First-principles data

At the hybrid DFT (HSE06) level, NaCuTiS3 (Pnma) shows a calculated widest band gap in the vicinity of the Fermi level of 1.084 eV and a calculated E_gap (HOMO-LUMO) of 1.084 eV. At the DFT-LDA level, a (100) film of Cd3Zn2S5 (about 8 Å thick ({110} on the underlying cubic axes)) shows an electron affinity of 4.39 eV.